First-principles data

formula & system & theory & remark & 0 K bond dissociation energy [eV] \\
\hline
gas-phase dissociation CHCl=CHCl → CHClCH + Cl & parent molecule: (Z)-1,2-dichloroethylene & ωB97M-V//ωB97X-D3(BJ) & not checked against measurements & 4.06 \\
the gas-phase dissociation HfCp2Cl → HfCpCl + Cp & - & r²SCAN-D4//ωB97X-D3(BJ) & not checked against measurements; a ground state's spin is unsure & 4.49 \\
gas-phase dissociation Rh(MeCp)(CO)2 → Rh(MeCp)(CO) + CO & - & B2GP-PLYP-D3(BJ)//ωB97X-D3(BJ) & not checked against measurements; a ground state's spin is unsure & 2.47 \\
BrNO → NO + Br (gas phase) & - & r²SCAN-D4//ωB97X-D3(BJ) & not checked against measurements & 1.52 \\
gas-phase dissociation SnCl2(SMe2) → SnCl(SMe2) + Cl & - & PBE0-D3(BJ)//ωB97X-D3(BJ) & not checked against measurements & 4.00 \\
the gas-phase dissociation CF2Cl → CFCl + F & - & CCSD(T)//ωB97X-D3(BJ) & not checked against measurements & 3.89 \\
vapor-phase B(CF3)Cl2 splitting into neutral BCl2 and CF3 fragments & - & B2GP-PLYP-D3(BJ)//ωB97X-D3(BJ) & not checked against measurements & 4.20 \\
vapor-phase Mo(CO)2(NO) splitting into neutral Mo(CO)(NO) and CO fragments & - & CCSD(T)//ωB97X-D3(BJ) & not checked against measurements; some of this molecule's thresholds have a large triples correction; spin-contaminated; a ground state's spin is unsure & 1.54 \\
gas-phase dissociation n-C4F9 → CF3CF2CF2CF + F & parent molecule: nonafluorobutyl radical & B2GP-PLYP-D3(BJ)//ωB97X-D3(BJ) & not checked against measurements & 4.78 \\
vapor-phase Y(NH2)3 splitting into neutral Y(NH2)2 and NH2 fragments & - & B2GP-PLYP-D3(BJ)//ωB97X-D3(BJ) & not checked against measurements & 4.13 \\
vapor-phase AlH2(SiH3) splitting into neutral AlH2 and SiH3 fragments & - & B2GP-PLYP-D3(BJ)//ωB97X-D3(BJ) & not checked against measurements & 2.92 \\
gas-phase dissociation AlF3(py) → AlF2(py) + F & py: pyridine & r²SCAN-D4//ωB97X-D3(BJ) & not checked against measurements & 6.97 \\
MoBr(CO)2 → Mo(CO)2 + Br (gas phase) & - & CCSD(T)//ωB97X-D3(BJ) & not checked against measurements; a ground state's spin is unsure & 3.72 \\
Mo(O)H2 → Mo(O)H + H (gas phase) & - & B2GP-PLYP-D3(BJ)//ωB97X-D3(BJ) & not checked against measurements & 2.92 \\
gas-phase dissociation Ru(allyl)Br(CO)3 → RuBr(CO)3 + allyl & - & ωB97M-V//ωB97X-D3(BJ) & not checked against measurements & 2.54 \\
gas-phase dissociation TiCpF → TiCp + F & - & r²SCAN-D4//ωB97X-D3(BJ) & not checked against measurements; a ground state's spin is unsure & 6.79 \\
gas-phase dissociation SiH3(OtBu) → SiH3 + OtBu & - & B2GP-PLYP-D3(BJ)//ωB97X-D3(BJ) & not checked against measurements & 4.76 \\
reaction Si2Cl6(g) → 2 SiCl3(g) & - & PBE0-D3(BJ)//ωB97X-D3(BJ) & not checked against measurements & 3.18 \\
gas-phase dissociation ZnCl2(thf) → ZnCl2 + THF & thf: tetrahydrofuran & B2GP-PLYP-D3(BJ)//ωB97X-D3(BJ) & not checked against measurements & 0.84 \\
gas-phase dissociation Al(iBu)3 → Al(iBu)2 + iBu & - & ωB97M-V//ωB97X-D3(BJ) & not checked against measurements & 3.53 \\
PHBr2 → PBr2 + H (gas phase) & - & r²SCAN-D4//ωB97X-D3(BJ) & not checked against measurements & 2.88 \\
MnI(CO)2 → Mn(CO)2 + I (gas phase) & - & ωB97M-V//ωB97X-D3(BJ) & not checked against measurements & 3.24 \\
gas-phase dissociation AlMe2(NMe3) → AlMe2 + NMe3 & - & ωB97M-V//ωB97X-D3(BJ) & not checked against measurements & 0.96 \\
gas-phase dissociation MoOCl(OEt) → MoCl(OEt) + O & - & r²SCAN-D4//ωB97X-D3(BJ) & not checked against measurements & 6.84 \\